Simulation summary

unsupported 6-cation-layer slab model of the rutile (P42/mnm) GeO₂ (110) surface, bare | r²SCAN+rVV10 (remark: not checked against measurements) | surface stress along the cell's 2.88 Å edge (positive if tensile): 4.53 N/m | surface stress perpendicular to the cell's 2.88 Å edge (positive if tensile): -1.56 N/m | magnitude of the shear surface stress along the cell's 2.88 Å edge: 0.00 N/m